DFT results

Formula	Space group	Case	Functional	Remark	Result
NbRuRhGa	F-43m, No. 216	-	WC	-	density of states within about 0.2 eV of the Fermi level 1.077 states/eV per atom; mean Fermi velocity 2.305 10⁵ m/s
Li8Al	I4/mmm, No. 139	lattice parameters set to Ag8Al values	PBEsol+D3(BJ)	doubtful	density of states within about 0.2 eV of the Fermi level 0.387 states/eV per atom
GaSb	R-3m	-	PBEsol	-	density of states within about 0.2 eV of the Fermi level 0.046 states/eV per atom; energy relative to the zinc blende structure 74.63 meV/atom
ScZn2Sb	I4/mmm	-	LDA	-	density of states within about 0.2 eV of the Fermi level 0.593 states/eV per atom; mean Fermi velocity 5.741 10⁵ m/s
ZrNbAl6	C2/m, No. 12	-	r²SCAN	-	density of states within about 0.2 eV of the Fermi level 0.271 states/eV per atom
MgNi2Ga	P4/mmm, No. 123	-	vdW-DF-cx	-	density of states within about 0.2 eV of the Fermi level 0.600 states/eV per atom; mean Fermi velocity 4.388 10⁵ m/s
SrPbCu2P2	P-3m1, No. 164	-	MS2	-	density of states within about 0.2 eV of the Fermi level 0.272 states/eV per atom
Ti2InN	R-3m	-	PBEsol	-	density of states within about 0.2 eV of the Fermi level 0.681 states/eV per atom; mean Fermi velocity 2.452 10⁵ m/s; Drude plasma energy (mean over directions) 3.319 eV; Drude plasma energy (along c) 3.466 eV; resistivity times mean free path, ρλ (along c) 14.79 10⁻¹⁶ Ω m²